{"formula": "AlGaAs2", "sg": "P4/mmm", "xc": "RPBE", "volume [Å³/atom]": 19.6}